Computed values

With phonons at Γ and the response to a field (r2SCAN+rVV10), we obtain for Mg$_{3}$SbAs (space group No. 156) (temperature: 600, bands: hse06, carriers: electrons, doping: 19) an AMSET input static dielectric constant ε$_{0}$ of 23.9 and an effective polar-optical-phonon (POP) energy of 28 meV.
With r2SCAN+rVV10, we obtain for Ga$_{2}$AuAgTe$_{4}$ (space group No. 121) a total magnetic moment per atom of 0.00 μ_B/atom.
Calculations on Cd2ZnI6 (space group P21/c) with r2SCAN with the gap of HSE06, with independent particles yield an Im(ñ) of the film at 193 nm of 1.22 and a n$_{film}$(193 nm) of 2.57.
With DFT (r2SCAN), we obtain for L10 FeNi (space group P4/mmm) an E$_{form}$ of -0.10 eV/atom.
With hybrid DFT (HSE06), we obtain for CaAg2(O2)Br2 (space group C2/m) a calculated band gap E$_{g}$ of 2.57 eV.
With r2SCAN+rVV10, we obtain for PbSr$_{2}$SbO$_{6}$ (space group No. 14) a V/N of 14.4 Å^3/atom.
With DFT (r2SCAN), we obtain for Al$_{4}$GaCuW$_{2}$ (space group No. 115) an incompressibility of 168 GPa.
Calculations on Nb$_{2}$Ni$_{4}$O$_{9}$ (space group No. 52) with r2SCAN+U with the gap of HSE06, with independent particles yield an Im(ñ) of the film at 193 nm of 1.11 and a n$_{film}$(193 nm) of 2.41.